Calculated properties

formula; symmetry; case; method; remark; density of states N(E) averaged over approximately EF ± 0.2 eV [states/eV per atom]
Mo4PdSi5; P4/mmm, no. 123; on the lattice of Ru4PdSi5; PBEsol; doubtful; 0.884
MgHfAg4; Cmmm, no. 65; -; r²SCAN+SOC; -; 0.382
NaMgAgF6; P312, no. 149; -; SCAN; doubtful: a missing or small moment may come from starting with too little spin, or none; 1.109
Ga3PAs2; I4/mmm, no. 139; on the lattice of In3PAs2; TM; -; 0.635